DFT results

Within LAK on r2SCAN geometries, an O atom (neighbours Zn at 1.93 Å (which has 4 O), Zn at 1.95 Å (4 O), Zn at 1.95 Å (4 O), Zn at 2.31 Å (5 O); 2.36 Å from the defect) with the most spin in its sphere at interstitial H (charge 0; as H on metal; nearest metals Zn at 1.8 Å, Zn at 2.0 Å, In at 2.4 Å, Zn at 2.6 Å and In at 3.0 Å) in amorphous In-Ga-Zn oxide (In:Ga:Zn = 1:1:4) (remark: a learned potential made the glass; the structure isn't a minimum in HSE06; this form is never the stable one in HSE06) is found to have an isotropic ¹⁷O hyperfine constant a_iso of -44.0 MHz, a smallest-magnitude principal value of the ¹⁷O hyperfine tensor of -8.0 MHz, a ¹⁷O hyperfine coupling Ayy (intermediate-magnitude principal value) of -8.0 MHz and a ¹⁷O hyperfine coupling Azz (largest-magnitude principal value) of -117 MHz.
The etch step (*O)3SiF + H2O(g) + H2O(g) → (*O)2SiF(OH) + *OH + H2O(g) (H2O breaking the Si-O back bond, with a second H2O as the proton's relay) on a-SiO2 surface with OH coverage of 4.1 nm⁻² (site: Si, initial bonds: F 1.58 Å, O 1.60 Å, O 1.61 Å, O 1.63 Å, bond broken: 1.61 Å, cell area: 1.45 nm²) was studied in transition-state theory on r2SCAN+rVV10 (remark: this method missed its lab check on barriers; a higher saddle may lie on the way; one patch of a glass that a learned potential made; one site of one small amorphous model; other bonds change too; the reference surface relaxed to a lower form; the surface is metastable, as it has a lower form), where its log base 10 of the per-second reaction rate constant of the adsorbed species at 25 °C equals -3.6, its log base 10 of the per-second reaction rate constant of the adsorbed species at 250 °C equals 2.0 and its log base 10 of the per-second reaction rate constant of the adsorbed species at 600 °C equals 4.8.